DFT results

Sc2PN (space group P4/mmm) by MACE-MPA-0 (machine-learned potential) => elastic constant C44 68.34 GPa, Poisson's ratio (Hill average) 0.231, longitudinal speed of sound in a polycrystal 8.251 km/s, transverse speed of sound in a polycrystal 4.879 km/s, elastic Debye temperature 646.6 K
ordered InP0.2As0.8 (space group I-4m2) by HSE => calculated band gap 0.30 eV
indium orthoniobate (space group P-4m2) by revPBE => calculated band gap 2.06 eV
In6Te3SeS2, 2D form by LDA => calculated smallest direct gap 1.142 eV
ordered InGa0.5Al0.5O3 (space group P-6m2), ε_biax = -0.5% in the (0001) plane by MACE-MPA-0 (machine-learned potential) => energy relative to the unstrained cell 0.538 meV/atom, mean in-plane stress, positive in tension -1.501 GPa
AgPb3 (space group I4/mmm), ε_biax = +1.5% in the (100) plane by EAM (force field) => energy relative to the unstrained cell 0.621 meV/atom, mean in-plane stress, positive in tension 0.228 GPa
Pt5NiSn5 (space group P21/m) by GGA-PBE => volume 19.9 Å³/atom
YReIr2Si2 (space group Cmmm) by GGA-PBE (remark: doubtful) => density of states within about 0.2 eV of the Fermi level 0.759 states/eV per atom
elemental iron (space group Fm-3m), antiferromagnetic order between adjacent (001) planes by GGA-PBE => calculated band gap 0.00 eV; vs observed: Fe (phase not stated): band gap = 0 eV (a metal, no gap)
V3CrO8 (space group C2/m), +3% biaxial strain in the (100) plane by GGA-PBE => volume 10.2 Å³/atom
NbMo3N4 (space group P-6m2), ε_biax = -1% in the (10-10) plane by r²SCAN => density of states within about 0.2 eV of the Fermi level 0.325 states/eV per atom, energy relative to the unstrained cell 4.998 meV/atom, mean in-plane stress, positive in tension -7.741 GPa
4H-SiC (space group P63mc), +2% uniaxial strain along [11-20], other dimensions held by GGA-PBEsol => mean distance to the nearest neighbour 1.895 Å, shortest distance from Si to its first shell of neighbours 1.894 Å, longest distance from Si to its first shell of neighbours 1.908 Å